Computed values

- monoclinic GaBrI₂ [C2/m], at 1.5 GPa: PET-OMAD-S+D3(BJ) (machine-learned potential) mean atomic volume 32.5 Å^3/atom
- Ti6Mo2CuNi3 [I4mm]: MS-B86bl (remark: doubtful: it includes the strain energy of another functional's geometry) formation enthalpy -0.25 eV/atom
- ZnGaAlS3O [P1]: HSE largest normal-mode wavenumber at the simulation cell's Brillouin-zone center 706.9 cm^-1, energy of mixing ΔE_mix (reference states: ZnGaAlS₄ and ZnGaAlO₄, both in space group I-4) 42.42 meV atom⁻¹
- tetragonal MgAl₂GeN₄ [I-42m], +3% biaxial strain in the (100) plane: AM05 computed Eg (direct) 2.887 eV
- TiS2 [Pca21]: HSE computed VBM–CBM gap 1.06 eV; vs experimental value: TiS2 (C6 (CdI2 type), P-3m1): optical gap = 0.7 eV (298 K, near-stoichiometric, slightly Ti-rich)
- SrNiTeO6 [P312], +2.4% biaxial strain in the (0001) plane: GGA-PBEsol minimum optical phonon frequency ω_min at the Γ point (imaginary modes negative) 121.7 cm^-1
- orthorhombic Cu₂HgPbS₂Se₂ [Fmm2]: r²SCAN mean atomic volume 23.8 Å^3/atom
- B2 CoGa [Pm-3m], +3% biaxial strain in the (111) plane: r²SCAN D(E) averaged from about 0.2 eV below to about 0.2 eV above EF 0.670 states/eV per atom, ⟨vF⟩ 2.495 10⁵ m/s, energy difference ΔE with respect to the unstrained lattice 24.93 meV atom⁻¹, average in-plane stress (σxx + σyy)/2 (tensile > 0) 10.95 GPa
- Mg3CdZn4S8 [P3m1]: GGA-PBEsol ΘD (elastic) 317.3 K
- orthorhombic Al₂ZrO₅ [Cmcm]: HLE16 average high-frequency dielectric constant 3.334, orientationally averaged refractive index in the long-wavelength limit 1.826
- Li2SnGeSe3S [Cm]: r²SCAN a-axis lattice constant 8.503 Å, lattice parameter b 9.619 Å, lattice parameter c 6.095 Å, calculated density 4.068 g/cm3, average nearest-neighbor distance ⟨dNN⟩ 2.403 Å, ∠(a, c) of the conventional cell 129.1 °
- orthorhombic Ca₂BiSb₂ [Immm]: TM D(E) averaged from about 0.2 eV below to about 0.2 eV above EF 0.402 states/eV per atom
- monoclinic HgGa₂S₂Se₂ [C2]: GGA-PBEsol mean atomic volume 23.7 Å^3/atom
- orthorhombic BaZnGa [Imm2]: GGA-PBEsol minimum optical phonon frequency ω_min at the Γ point (imaginary modes negative) 58.48 cm^-1, electron-phonon interaction constant lambda 0.841, conduction-electron mean free path at 300 K 2.608 nm
- 2H-TaSe₂, -1.6% uniaxial strain along [1-100]: rev-vdW-DF2 D(E) averaged from about 0.2 eV below to about 0.2 eV above EF 0.828 states/eV per atom, energy difference ΔE with respect to the unstrained lattice 2.384 meV atom⁻¹, uniaxial stress (tension positive) -2.148 GPa
- trigonal HgAlSBr [P3m1]: LDA minimum optical phonon frequency ω_min at the Γ point (imaginary modes negative) 24.54 cm^-1
- cubic Sr₂LuPO₆ [Fm-3m], started as Fm-3m: r²SCAN a-axis lattice constant 7.773 Å, calculated density 6.750 g/cm3, average nearest-neighbor distance ⟨dNN⟩ 1.976 Å, smallest separation between any lutetium atom and another atom 2.160 Å
- monoclinic RhCuTe₄ [P2/m]: r²SCAN D(E) averaged from about 0.2 eV below to about 0.2 eV above EF 0.300 states/eV per atom
- Na2ScSbTe4 [P2/m]: DD-r²SCANH computed Eg (direct) 1.718 eV
- hexagonal SiC [P-6m2]: r²SCAN+rVV10 a-axis lattice constant 3.079 Å, lattice parameter c 6.828 Å, calculated density 2.376 g/cm3, average nearest-neighbor distance ⟨dNN⟩ 1.778 Å, shortest Si nearest-neighbour distance 1.778 Å, distance from Si to its farthest first-shell neighbor 1.778 Å; vs experimental value: SiC (phase not stated): density = 3.16 g/cm³ (ceramic, 293 K, sintered)
- orthorhombic Ca₂MgO₃ [Immm], at 1.5 GPa: r²SCAN+D4 low-frequency dielectric constant 54.3
- trigonal Ta₂WTi₂C₅ [P3m1], on the lattice of Ta2WMo2C5: GGA-PBEsol computed VBM–CBM gap 0.00 eV
- orthorhombic K₂Na₂MgZn₃P₄ [Fmm2], +1% uniaxial strain along [100]: GGA-PBEsol computed Eg (direct) 0.872 eV
- tetragonal LaYAgCu [P4mm]: HSE D(E) averaged from about 0.2 eV below to about 0.2 eV above EF 0.621 states/eV per atom, ⟨vF⟩ 5.218 10⁵ m/s